Calculated properties

Ge3N4 (I-43d, no. 220); MACE-MPA-0 (machine-learned potential); relative energy vs. the P63/m polymorph: 81.16 meV per atom
γ-Si3N4 (Fd-3m); revPBE (remark: doubtful: it includes the strain energy of another functional's geometry); relative energy vs. the P63/m polymorph: 162.6 meV per atom
spinel Sn3N4 (Fd-3m, no. 227); DFT-PBE (remark: doubtful: it includes the strain energy of another functional's geometry); relative energy vs. the P63/m polymorph: -148.5 meV per atom
Ge3As4 (P6_3, no. 173); DFT-PBE (remark: doubtful: it includes the strain energy of another functional's geometry); relative energy vs. the P63/m polymorph: -25.78 meV per atom
Si3Sb4 (Fd-3m, no. 227); DFT-PBEsol; relative energy vs. the P63/m polymorph: -48.81 meV per atom